| compound | symmetry | case | method | theoretical band-gap energy [eV] |
|---|---|---|---|---|
| tetragonal Mg2AuRh | P4/mmm | - | r2SCAN+rVV10 | 0.00 |
| KLiCu2Br4 | I222 | +0.5% uniaxial strain along [010] | HISS | 4.05 |
| Sn7Si | R3m | - | MS-PBEl | 0.00 |
| cubic CuBC4N4 | P-43m | ε_biax = +2.4% in the (111) plane, all other strains zero | HSE06 | 4.76 |